Relaxed structures from a DFT study of Mg on Hf's site near the interface of amorphous HfO2 on amorphous InGaZn4O7

They can include metastable forms and reference structures, such as a clean host or a free molecule. Learned potentials proposed many of the starting structures, and made any amorphous part.

A periodic cell (Ga11Hf39In11MgO157Zn44, charge +1, net moment 1 μB), relaxed in r2SCAN:
263
Lattice="11 0 0 0 11 0 0 0 26.5684" pbc="T T T"
O 4.382 8.581 0.117
O 10.941 7.097 0.548
O 2.932 6.45 0.643
In 1.498 2.499 0.8
O 6.758 8.954 0.923
O 9.716 9.482 0.871
Zn 0.159 10.775 1.034
Zn 7.328 7.096 1.119
O 6.164 5.533 1.315
Zn 5.887 1.78 1.428
O 1.284 4.452 1.447
Zn 2.853 8.352 1.433
O 1.851 9.945 1.501
O 5.162 10.964 1.509
In 7.984 10.5 1.573
O 10.865 1.571 1.991
Zn 4.415 6.005 1.963
Zn 3.318 0.045 2.144
Zn 10.166 7.919 2.179
O 7.802 1.438 2.278
O 2.629 1.856 2.447
Zn 5.529 9.142 2.519
O 5.4 3.226 2.586
Ga 9.303 2.356 2.744
O 8.895 4.121 2.672
Zn 6.922 4.354 2.697
O 8.419 7.251 2.784
O 4.23 7.793 2.863
Zn 1.459 5.158 3.198
O 3.439 5.415 3.606
O 0.113 6.499 3.645
O 7.043 9.959 3.58
Zn 0.983 1.834 3.685
In 3.729 3.207 3.733
O 10.254 9.165 3.911
O 3.995 10.572 3.997
In 9.04 5.704 4.12
Zn 5.787 0.237 4.389
O 1.71 3.515 4.433
Zn 8.201 8.676 4.436
O 9.957 1.875 4.491
O 7.084 4.882 4.624
Ga 3.622 7.047 4.59
O 2.188 8.346 4.579
Zn 10.136 10.939 4.695
Ga 0.4 7.946 4.766
O 5.024 2.059 5.035
O 1.27 0.3 5.079
Ga 2.737 10.031 5.153
Zn 6.359 3.365 5.473
O 8.267 7.198 5.675
O 5.045 7.385 5.712
Zn 1.044 4.682 5.913
O 10.044 4.959 5.862
Zn 9.559 3.064 6.083
Zn 6.521 6.145 6.094
O 8.895 10.411 6.094
O 2.37 6.086 6.278
O 6.007 10.851 6.398
Ga 1.177 1.355 6.628
O 0.081 7.934 6.575
O 7.765 2.431 6.732
Zn 5.366 8.985 6.748
Zn 4.675 1.318 6.776
Ga 7.693 0.516 6.928
O 0.45 2.994 6.934
O 5.345 4.505 6.883
O 3.304 9.502 6.869
In 9.456 6.567 7.327
Zn 10.184 9.57 7.339
O 2.85 1.146 7.388
Zn 3.704 5.301 7.482
Zn 1.993 7.661 7.538
O 0.111 0.294 7.709
O 7.611 5.549 7.992
In 6.585 3.67 8.42
O 6.345 8.355 8.377
Ga 2.667 10.471 8.433
O 5.221 2.037 8.524
O 7.719 0.286 8.746
Zn 0.625 3.883 8.73
O 10.659 5.562 8.744
O 9.393 8.409 8.746
O 1.489 9.086 8.833
O 2.592 4.165 8.904
O 3.506 6.905 8.852
Zn 3.311 2.381 9.21
Ga 0.232 0.937 9.44
Zn 4.625 8.373 9.463
Zn 5.783 0.538 9.581
In 6.719 6.486 9.633
O 4.208 10.275 9.57
O 2.043 0.788 9.808
In 7.718 9.361 9.811
O 10.682 2.599 9.862
O 5.346 4.907 10.051
In 10.939 8.94 10.258
Zn 8.297 1.37 10.425
O 7.363 3.121 10.413
O 10.122 10.876 10.402
In 3.298 5.524 10.455
Ga 10.285 5.909 10.486
O 8.423 6.127 10.895
O 6.034 8.046 10.903
O 0.547 7.124 11.035
O 6.917 0.003 11.087
O 4.014 2.139 11.08
Zn 5.565 3.357 11.37
In 3.317 0.028 11.454
O 8.946 8.882 11.526
Zn 8.437 4.254 11.623
O 10.437 4.547 11.735
Zn 10.807 2.615 11.848
O 1.617 9.805 11.905
O 2.317 4.611 12.114
O 3.707 6.942 12.098
Zn 2.034 7.942 12.119
O 9.095 1.591 12.296
Zn 9.435 10.626 12.272
Zn 2.679 2.671 12.464
Zn 8.265 7.39 12.531
Ga 5.129 8.033 12.619
O 4.694 9.88 12.619
Zn 6.425 10.823 12.937
O 1.016 1.767 13.06
Zn 0.629 5.383 13.119
O 5.2 4.058 13.174
O 3.711 1.008 13.485
O 6.518 7.093 13.458
O 8.209 4.102 13.557
Zn 3.531 5.103 13.624
Zn 1.05 10.878 13.559
O 6.56 1.637 13.774
O 1.341 7.192 13.764
Ga 8.305 2.268 13.861
O 9.504 6.672 13.863
Zn 6.531 5.135 13.986
O 10.224 10.022 13.959
Zn 10.663 8.13 14.296
O 7.166 9.632 14.317
O 3.037 3.116 14.38
O 0.018 4.295 14.638
Hf 4.887 2.331 14.737
O 4.481 8.318 14.678
Zn 4.075 10.339 14.678
O 2.108 9.961 14.946
Mg 1.2 2.78 15.072
O 9.304 1.47 15.187
Hf 9.361 5.194 15.252
Hf 2.57 7.798 15.325
O 3.13 5.861 15.384
Hf 8.72 10.339 15.418
Hf 6.571 7.86 15.544
O 7.3 5.915 15.628
O 4.779 0.724 16.01
O 5.167 3.852 16.026
O 0.587 8.14 16.112
O 8.534 8.368 16.129
O 8.214 3.74 16.191
O 0.927 1.212 16.313
O 7.515 0.484 16.572
O 1.965 3.522 16.84
O 10.174 10.145 16.886
Hf 1.29 10.24 16.919
O 5.363 6.582 16.987
O 5.89 9.116 17.01
Hf 3.454 4.792 17.119
O 9.84 5.954 17.072
O 2.927 8.774 17.101
Hf 8.746 2.083 17.186
Hf 6.651 4.739 17.365
Hf 10.185 7.892 17.559
Hf 5.822 0.087 17.685
O 2.161 0.65 18.106
O 10.243 3.388 18.099
Hf 4.472 7.947 18.172
O 10.173 0.895 18.288
Hf 1.028 2.362 18.295
O 7.285 2.874 18.321
O 2.981 6.307 18.391
O 4.928 4.311 18.492
O 0.56 9.189 18.641
O 7.705 5.854 18.737
O 8.802 8.58 18.934
O 7.433 0.244 19.037
O 4.685 9.897 18.963
O 5.108 1.517 19.204
Hf 9.575 5.086 19.189
O 0.157 6.645 19.184
O 2.305 3.811 19.274
Hf 9.24 10.529 19.616
O 5.599 7.404 19.824
Hf 4.198 3.274 20.073
Hf 1.79 5.65 20.125
Hf 7.197 2.012 20.335
Hf 7.637 7.619 20.285
O 0.64 1.982 20.373
O 8.645 3.648 20.401
Hf 1.133 8.876 20.495
Hf 4.386 0.001 20.575
O 2.401 10.413 20.579
O 10.938 4.645 20.746
O 2.672 7.548 20.747
O 8.991 1.159 20.77
O 8.948 6.349 20.959
O 10.811 10.344 21.024
O 5.902 3.45 21.099
O 3.385 1.717 21.182
O 3.55 4.99 21.238
O 8.304 9.494 21.264
O 6.173 0.522 21.446
Hf 10.077 2.747 21.501
Hf 4.678 7.327 21.685
Hf 1.592 0.854 21.811
O 4.713 9.424 21.859
O 10.947 7.916 22.032
O 6.701 7.945 22.156
O 1.372 5.844 22.344
Hf 10.164 5.876 22.518
O 5.75 5.858 22.649
O 7.791 2.487 22.658
Hf 6.59 9.996 22.702
O 1.651 3.097 22.819
O 10.824 1.146 22.907
O 1.529 9.662 22.943
Hf 9.918 9.82 22.861
Hf 6.515 4.035 22.996
Hf 2.866 4.54 23.147
O 10.269 3.903 23.194
O 3.591 7.309 23.385
Hf 1.552 7.639 23.436
O 8.26 5.446 23.486
O 8.293 10.844 23.529
O 4.587 3.434 23.608
O 2.423 0.912 23.738
O 8.859 8.211 23.755
Hf 7.095 7.056 24.105
O 5.711 0.569 24.23
Hf 0.465 2.441 24.481
O 10.953 6.701 24.48
O 6.077 8.878 24.498
Hf 7.74 1.458 24.624
Hf 4.065 1.827 24.846
O 2.435 5.65 24.819
O 10.749 9.692 24.761
Zn 9.098 4.109 24.915
O 7.15 3.522 24.988
Hf 1.827 10.398 24.957
O 9.521 2.056 25.114
O 5.593 6.082 25.256
O 2.123 8.387 25.256
O 2.356 2.922 25.471
Hf 3.899 7.121 25.469
O 10.948 4.094 25.721
Hf 9.844 8.087 25.651
O 3.639 10.991 25.774
O 8.174 7.013 25.918
O 0.829 0.868 26.02
Hf 5.548 10.153 26.069
O 7.278 0.352 26.295
Zn 5.885 4.368 26.284
O 5.046 2.588 26.394
Hf 1.072 5.627 26.386

A periodic cell (Ga11Hf39In11MgO157Zn44), relaxed in r2SCAN:
263
Lattice="11 0 0 0 11 0 0 0 26.5684" pbc="T T T"
O 4.373 8.623 0.16
O 10.946 7.115 0.539
O 2.941 6.486 0.676
In 1.458 2.494 0.846
O 9.719 9.492 0.841
O 6.77 8.964 0.906
Zn 0.174 10.762 1.048
Zn 7.341 7.103 1.107
O 6.176 5.542 1.32
Zn 5.904 1.786 1.421
O 1.288 4.46 1.481
Zn 2.856 8.361 1.486
O 5.16 10.976 1.521
O 1.849 9.946 1.567
In 7.993 10.503 1.572
O 10.858 1.555 2.023
Zn 4.427 6.01 1.971
Zn 3.325 0.052 2.171
Zn 10.167 7.921 2.166
O 7.803 1.43 2.307
O 2.624 1.853 2.477
Zn 5.542 9.132 2.501
O 5.406 3.228 2.581
O 8.905 4.114 2.672
Zn 6.929 4.357 2.696
Ga 9.302 2.349 2.774
O 8.428 7.247 2.774
O 4.253 7.788 2.888
Zn 1.473 5.156 3.229
O 3.455 5.403 3.61
O 0.118 6.495 3.64
O 7.055 9.946 3.572
Zn 0.989 1.825 3.719
In 3.741 3.2 3.74
O 10.264 9.161 3.894
O 4 10.57 4.016
In 9.053 5.7 4.117
Zn 5.8 0.228 4.377
Zn 8.214 8.676 4.448
O 9.964 1.866 4.513
O 1.724 3.508 4.451
O 7.102 4.866 4.623
Ga 3.631 7.026 4.609
O 2.199 8.334 4.57
Zn 10.151 10.925 4.707
Ga 0.409 7.942 4.754
O 5.036 2.046 5.032
O 1.269 0.279 5.096
Ga 2.743 10.014 5.165
Zn 6.376 3.347 5.469
O 8.291 7.183 5.665
O 5.064 7.357 5.714
Zn 1.059 4.668 5.933
O 10.062 4.946 5.857
Zn 9.571 3.056 6.105
Zn 6.543 6.125 6.101
O 8.907 10.374 6.091
O 2.394 6.074 6.264
O 6.021 10.835 6.378
O 0.1 7.918 6.562
Ga 1.181 1.334 6.65
O 7.778 2.403 6.73
Zn 5.383 8.972 6.727
Zn 4.681 1.293 6.77
Ga 7.705 0.485 6.925
O 0.462 2.981 6.942
O 5.356 4.474 6.874
O 3.315 9.467 6.871
In 9.484 6.551 7.324
O 2.857 1.106 7.387
Zn 10.219 9.554 7.353
Zn 3.721 5.277 7.48
Zn 2.011 7.645 7.535
O 0.086 0.302 7.719
O 7.64 5.499 7.95
O 6.369 8.317 8.322
In 6.589 3.623 8.412
O 5.232 1.992 8.518
Ga 2.688 10.438 8.451
O 7.722 0.252 8.74
Zn 0.644 3.85 8.748
O 10.665 5.521 8.748
O 9.41 8.372 8.727
O 3.503 6.869 8.841
O 1.466 9.077 8.804
O 2.612 4.123 8.876
Zn 3.322 2.342 9.236
Zn 4.657 8.326 9.415
Ga 0.256 0.905 9.466
Zn 5.789 0.505 9.599
In 6.767 6.413 9.597
O 4.232 10.227 9.559
O 2.067 0.744 9.82
In 7.719 9.316 9.777
O 10.729 2.572 9.898
O 5.361 4.86 10.009
In 10.945 8.911 10.275
Zn 8.302 1.349 10.423
O 7.388 3.1 10.4
In 3.304 5.463 10.444
O 10.115 10.845 10.39
Ga 10.302 5.865 10.498
O 6.094 7.959 10.822
O 8.441 6.072 10.897
O 0.565 7.088 11.02
O 4.038 2.109 11.079
O 6.942 10.967 11.096
Zn 5.582 3.32 11.357
O 8.936 8.816 11.483
In 3.369 10.983 11.5
Zn 8.447 4.215 11.66
O 10.445 4.518 11.763
Zn 10.836 2.589 11.889
O 1.617 9.762 11.863
O 2.307 4.556 12.087
O 3.722 6.876 12.054
Zn 2.073 7.907 12.091
Zn 9.328 10.593 12.218
O 9.1 1.585 12.3
Zn 2.714 2.596 12.55
Zn 8.266 7.348 12.543
Ga 5.179 7.935 12.497
O 4.722 9.704 12.499
Zn 6.318 10.807 12.938
O 1.017 1.751 13.139
O 5.225 4.01 13.146
Zn 0.665 5.338 13.129
O 6.491 7.027 13.442
O 3.813 0.896 13.455
Zn 1.002 10.837 13.48
O 8.23 4.088 13.596
Zn 3.535 5.03 13.605
O 1.357 7.171 13.735
O 6.578 1.604 13.798
Ga 8.31 2.251 13.882
O 9.486 6.68 13.912
O 10.183 9.982 13.851
Zn 6.521 5.064 14.04
Zn 10.696 8.121 14.268
O 7.131 9.582 14.26
O 3.049 3.215 14.444
Zn 4.038 10.325 14.646
Hf 4.829 2.28 14.699
O 0.03 4.329 14.693
O 4.452 8.343 14.743
O 2.037 9.904 14.897
Mg 1.266 2.863 15.135
O 9.325 1.465 15.211
Hf 9.361 5.203 15.316
Hf 2.566 7.751 15.312
Hf 8.685 10.346 15.331
O 3.164 5.86 15.352
Hf 6.485 7.845 15.521
O 7.283 5.912 15.644
O 5.213 3.833 16.015
O 4.738 0.735 16.059
O 0.616 8.009 16.136
O 8.412 8.38 16.131
O 8.236 3.746 16.246
O 1.109 1.175 16.434
O 7.491 0.47 16.531
O 10.207 10.028 16.579
Hf 1.214 10.088 16.819
O 1.9 3.578 16.949
Hf 3.471 4.768 17.049
O 5.329 6.57 16.994
O 5.852 9.108 17.014
O 9.804 6.047 17.133
O 2.863 8.765 17.136
Hf 8.706 2.032 17.23
Hf 6.637 4.72 17.376
Hf 10.008 8.026 17.439
O 2 0.88 17.62
Hf 5.811 0.084 17.667
O 10.233 3.582 18.107
Hf 4.44 7.935 18.178
O 10.148 1.064 18.321
O 7.247 2.89 18.347
Hf 0.864 2.508 18.439
O 2.979 6.255 18.36
O 4.883 4.274 18.493
O 0.333 9.385 18.61
O 7.668 5.879 18.766
O 8.745 8.69 18.923
O 4.666 9.902 18.948
O 7.483 0.333 18.991
O 5.049 1.508 19.204
Hf 9.538 5.179 19.233
O 2.247 3.787 19.428
O 0.258 6.859 19.357
Hf 9.335 10.646 19.57
O 5.599 7.45 19.824
Hf 4.171 3.264 20.089
Hf 1.823 5.69 20.129
Hf 7.19 2.017 20.332
Hf 7.627 7.709 20.297
O 8.624 3.67 20.401
Hf 1.039 8.78 20.375
O 2.335 10.393 20.422
O 0.605 1.997 20.454
Hf 4.334 10.978 20.563
O 2.709 7.618 20.662
O 10.912 4.695 20.767
O 8.959 1.143 20.859
O 8.948 6.435 20.968
O 10.843 10.349 21.039
O 5.876 3.429 21.127
O 3.33 1.675 21.198
O 3.616 5.105 21.209
O 8.31 9.531 21.279
O 6.147 0.522 21.42
Hf 10.019 2.759 21.553
Hf 4.664 7.348 21.667
Hf 1.56 0.744 21.796
O 4.662 9.447 21.886
O 10.93 7.999 22.06
O 6.67 7.997 22.16
O 1.39 5.949 22.324
Hf 10.194 5.906 22.503
O 7.829 2.527 22.678
O 5.755 5.888 22.663
Hf 6.54 10.05 22.726
Hf 9.837 9.858 22.822
O 10.835 1.182 22.917
O 1.68 9.734 22.929
O 1.741 3.296 22.954
Hf 6.538 4.066 22.993
O 10.291 3.939 23.208
Hf 2.969 4.719 23.154
O 3.555 7.251 23.367
Hf 1.531 7.737 23.437
O 8.267 5.48 23.465
O 4.617 3.494 23.643
O 8.252 10.873 23.565
O 2.34 1.021 23.76
O 8.817 8.253 23.768
Hf 7.082 7.077 24.096
O 5.705 0.588 24.224
Hf 0.54 2.483 24.469
O 10.957 6.726 24.466
O 6.018 8.883 24.514
Hf 7.752 1.505 24.656
O 10.794 9.65 24.676
Hf 4.047 1.891 24.849
Zn 9.13 4.133 24.913
O 2.462 5.663 24.892
O 7.175 3.571 24.991
Hf 1.833 10.447 24.952
O 9.543 2.083 25.097
O 5.58 6.118 25.27
O 2.154 8.434 25.254
Hf 3.892 7.171 25.489
O 2.381 2.903 25.592
Hf 9.845 8.096 25.628
O 10.973 4.104 25.743
O 3.64 0.025 25.751
O 8.182 7.007 25.906
O 0.81 0.859 26.04
Hf 5.538 10.184 26.071
O 7.266 0.391 26.317
Zn 5.893 4.398 26.275
O 5.093 2.598 26.378
Hf 1.087 5.63 26.421

A periodic cell (Ga11Hf39In11MgO157Zn44, charge -2), relaxed in r2SCAN:
263
Lattice="11 0 0 0 11 0 0 0 26.5684" pbc="T T T"
O 4.405 8.601 0.191
O 10.989 7.097 0.569
O 2.964 6.482 0.697
In 1.456 2.507 0.823
O 6.792 8.927 0.93
O 9.733 9.464 0.888
Zn 0.166 10.758 1.022
Zn 7.355 7.064 1.105
O 6.181 5.509 1.329
Zn 5.928 1.756 1.429
O 1.316 4.464 1.472
Zn 2.871 8.339 1.506
O 1.867 9.932 1.482
O 5.188 10.947 1.524
In 8.005 10.467 1.605
O 10.851 1.554 2.006
Zn 4.44 5.989 1.992
Zn 3.336 0.043 2.108
Zn 10.158 7.894 2.179
O 7.808 1.405 2.311
O 2.628 1.834 2.444
Zn 5.541 9.098 2.501
O 5.408 3.186 2.599
O 8.889 4.093 2.686
Zn 6.916 4.326 2.708
Ga 9.298 2.331 2.775
O 8.422 7.221 2.78
O 4.258 7.756 2.925
Zn 1.483 5.147 3.218
O 3.465 5.364 3.609
O 7.037 9.927 3.589
Zn 0.987 1.796 3.674
In 3.734 3.161 3.74
O 0.103 6.456 3.658
O 10.245 9.135 3.911
O 3.964 10.555 3.973
In 9.015 5.692 4.124
Zn 5.754 0.164 4.409
O 1.708 3.474 4.421
O 9.946 1.838 4.509
O 2.169 8.32 4.522
Zn 8.203 8.705 4.514
O 7.064 4.848 4.635
Ga 3.589 6.984 4.643
Zn 10.133 10.904 4.725
Ga 0.392 7.913 4.76
O 1.243 0.258 5.035
O 5.023 1.997 5.039
Ga 2.716 9.996 5.124
Zn 6.359 3.307 5.471
O 8.239 7.176 5.673
O 5.005 7.328 5.788
Zn 0.996 4.666 5.869
O 9.995 4.926 5.856
Zn 9.524 3.025 6.097
Zn 6.494 6.099 6.109
O 8.85 10.321 6.07
O 2.346 6.064 6.154
O 5.956 10.756 6.409
Ga 1.161 1.341 6.571
O 0.069 7.901 6.564
O 7.738 2.357 6.705
Zn 4.681 1.278 6.798
O 5.275 4.415 6.849
O 3.228 9.449 6.843
Ga 7.647 0.437 6.914
O 0.439 2.982 6.873
Zn 5.247 8.906 6.912
O 2.826 1.105 7.303
In 9.407 6.554 7.337
Zn 3.673 5.314 7.411
Zn 10.192 9.545 7.377
Zn 1.937 7.667 7.52
O 0.016 0.333 7.613
O 7.512 5.561 7.949
In 6.486 3.668 8.438
Ga 2.626 10.48 8.406
O 5.191 1.974 8.556
O 6.123 8.335 8.622
O 7.65 0.218 8.72
Zn 0.599 3.847 8.665
O 10.65 5.525 8.671
O 3.39 6.874 8.695
O 9.332 8.369 8.712
O 1.371 9.15 8.766
O 2.551 4.122 8.858
Zn 3.291 2.357 9.232
Ga 0.181 0.944 9.363
O 4.127 10.279 9.516
Zn 5.74 0.433 9.634
O 1.988 0.816 9.73
O 10.559 2.601 9.735
In 6.698 6.476 9.669
Zn 4.387 8.343 9.702
In 7.733 9.328 9.888
O 5.284 4.918 10.005
Zn 8.276 1.412 10.312
In 10.94 8.948 10.308
O 10.05 10.888 10.287
O 7.314 3.15 10.385
In 3.211 5.535 10.357
Ga 10.337 5.873 10.433
O 8.496 6.038 10.793
O 0.66 7.062 10.862
O 7.013 0.018 11.109
O 3.964 2.17 11.102
O 6.556 7.904 11.212
Zn 5.525 3.372 11.367
O 3.82 7.345 11.415
In 3.183 0.105 11.543
O 9.113 8.844 11.501
Zn 8.463 4.251 11.623
Zn 10.815 2.594 11.73
O 10.518 4.529 11.711
O 1.518 9.797 11.882
Zn 2.091 7.965 12.004
O 4.753 9.822 12.126
O 9.074 1.692 12.18
O 2.421 4.775 12.153
Zn 9.348 10.702 12.164
Zn 8.12 7.377 12.412
Zn 2.657 2.761 12.515
O 1.14 1.573 12.606
Ga 5.116 8.103 12.618
Zn 6.193 10.861 12.905
Zn 0.681 5.426 13.077
O 5.138 4.008 13.165
O 3.832 0.853 13.518
O 8.168 4.137 13.539
O 6.167 6.94 13.633
O 1.355 7.26 13.604
Zn 0.929 10.897 13.562
O 6.504 1.644 13.738
Ga 8.227 2.299 13.754
Zn 3.513 5.011 13.803
O 9.329 6.73 13.798
O 10.129 10.019 13.812
Zn 6.452 5.011 14.145
Zn 10.617 8.136 14.078
O 7.011 9.547 14.199
O 2.932 3.18 14.437
O 4.196 8.541 14.488
Hf 4.778 2.29 14.676
O 0.05 4.486 14.668
O 9.219 1.358 14.944
Zn 3.89 10.459 14.898
O 1.868 10.235 15.176
Hf 8.587 10.316 15.247
Hf 9.358 5.335 15.309
Mg 1.248 3.159 15.422
O 3.065 5.988 15.399
Hf 2.405 7.904 15.363
Hf 6.476 7.796 15.538
O 7.314 5.858 15.732
O 5.272 3.91 15.939
O 0.44 7.897 15.923
O 4.769 0.85 16.123
O 8.384 8.338 16.076
O 8.446 3.702 16.154
O 0.367 1.706 16.42
O 7.628 0.482 16.59
O 10.073 10.095 16.566
O 5.242 6.655 16.893
O 5.811 9.18 16.904
Hf 9.162 1.98 16.981
Hf 0.975 10.766 17.002
O 2.142 3.686 17.085
Hf 3.652 4.955 17.105
O 9.813 6.071 17.175
O 2.85 8.673 17.157
Hf 6.809 4.482 17.388
Hf 10.051 8.095 17.354
Hf 5.917 0.125 17.677
O 2.099 0.823 18.206
O 7.47 2.698 18.219
O 10.313 3.552 18.173
Hf 4.458 8.015 18.152
O 10.232 0.927 18.438
Hf 1.053 2.482 18.488
O 5.025 4.212 18.484
O 3.128 6.277 18.541
O 0.33 9.396 18.547
O 7.681 5.698 18.746
O 8.767 8.592 18.924
O 4.729 9.93 18.928
O 7.438 0.127 19.095
O 5.174 1.524 19.234
Hf 9.596 5.138 19.217
O 0.386 6.853 19.4
O 2.329 3.783 19.579
Hf 9.322 10.557 19.599
O 5.652 7.453 19.829
Hf 4.25 3.234 20.105
Hf 7.245 1.96 20.227
Hf 1.877 5.67 20.227
Hf 7.668 7.688 20.335
Hf 1.054 8.746 20.323
O 8.644 3.621 20.403
O 0.629 1.997 20.533
O 2.407 10.292 20.549
Hf 4.385 10.952 20.568
O 10.928 4.696 20.803
O 8.964 1.091 20.864
O 2.684 7.598 20.871
O 8.968 6.386 20.976
O 10.877 10.292 21.039
O 5.967 3.367 21.139
O 3.39 1.645 21.196
O 3.737 5.123 21.269
O 8.367 9.467 21.323
O 6.184 0.509 21.455
Hf 10.014 2.712 21.567
Hf 4.726 7.281 21.668
Hf 1.597 0.718 21.787
O 4.722 9.412 21.885
O 10.985 7.933 22.055
O 6.71 7.967 22.199
O 1.45 5.855 22.384
Hf 10.244 5.871 22.506
O 5.862 5.838 22.687
Hf 6.586 10.033 22.734
O 7.959 2.498 22.756
O 10.875 1.122 22.949
Hf 9.934 9.816 22.862
O 1.846 3.243 22.975
Hf 6.628 4.004 22.994
O 1.588 9.719 23.002
O 10.376 3.888 23.227
Hf 3.064 4.669 23.192
O 3.659 7.206 23.402
Hf 1.639 7.699 23.375
O 8.353 5.433 23.498
O 8.318 10.819 23.586
O 4.709 3.438 23.654
O 2.391 0.96 23.772
O 8.904 8.185 23.776
Hf 7.14 7.037 24.103
O 5.765 0.541 24.245
Hf 0.603 2.45 24.453
O 0.066 6.713 24.492
O 6.075 8.84 24.545
Hf 7.832 1.459 24.676
Hf 4.091 1.84 24.849
O 10.782 9.675 24.784
Zn 9.194 4.084 24.921
O 2.572 5.601 24.933
O 7.229 3.53 25.023
Hf 1.853 10.405 24.988
O 9.607 2.051 25.146
O 2.208 8.389 25.223
O 5.639 6.092 25.294
Hf 3.953 7.148 25.509
O 2.444 2.862 25.586
Hf 9.902 8.057 25.64
O 0.047 4.072 25.755
O 3.687 10.985 25.758
O 8.229 6.98 25.928
O 0.856 0.856 26.057
Hf 5.586 10.15 26.077
O 7.314 0.344 26.337
Zn 5.928 4.356 26.271
O 5.128 2.558 26.387
Hf 1.136 5.636 26.398
